[r2SCAN+rVV10] amorphous Si80Al20 oxide (remark: a learned potential made the glass): average Al Born effective charge Z* = 2.68 e, average O Born effective charge Z* = -1.63 e, average Si Born effective charge Z* = 3.19 e
[r2SCAN+rVV10] amorphous B–C–N (48 at.% B, 13 at.% C and 39 at.% N, ρ = 3.109 g/cm³) (remark: a learned potential made the glass; the glass is under strong stress): average B Born effective charge Z* = 1.97 e, average C Born effective charge Z* = -0.76 e, average N Born effective charge Z* = -2.20 e
[r2SCAN+rVV10] amorphous HfMgNbAlOx (Hf:Mg:Nb:Al = 64:19:10:7) (remark: a learned potential made the glass): average Al Born effective charge Z* = 3.06 e, average Hf Born effective charge Z* = 4.96 e, average Mg Born effective charge Z* = 2.21 e, average Nb Born effective charge Z* = 5.66 e, average O Born effective charge Z* = -2.40 e
[r2SCAN+rVV10] amorphous AlLuHfOx (Al:Lu:Hf = 46:38:16) (remark: a learned potential made the glass): average Al Born effective charge Z* = 2.78 e, average Hf Born effective charge Z* = 4.58 e, average Lu Born effective charge Z* = 3.56 e, average O Born effective charge Z* = -2.14 e
[r2SCAN+rVV10] amorphous hafnium tellurium oxide (Hf0.32Te0.68O2) (remark: a learned potential made the glass): average Hf Born effective charge Z* = 5.11 e, average O Born effective charge Z* = -2.22 e, average Te Born effective charge Z* = 4.12 e
[r2SCAN+rVV10] amorphous In90Mg10 oxide (remark: a learned potential made the glass): average In Born effective charge Z* = 3.21 e, average Mg Born effective charge Z* = 2.03 e, average O Born effective charge Z* = -2.14 e
[r2SCAN+rVV10] amorphous Hf70Al22Zr8 oxynitride with 30% N (remark: a learned potential made the glass): average Al Born effective charge Z* = 2.99 e, average Hf Born effective charge Z* = 4.81 e, average N Born effective charge Z* = -3.11 e, average O Born effective charge Z* = -2.52 e, average Zr Born effective charge Z* = 5.08 e
[r2SCAN+rVV10] amorphous Si60B22Al18 oxynitride with 41% N (remark: a learned potential made the glass): average Al Born effective charge Z* = 2.72 e, average B Born effective charge Z* = 2.08 e, average N Born effective charge Z* = -2.10 e, average O Born effective charge Z* = -1.78 e, average Si Born effective charge Z* = 3.19 e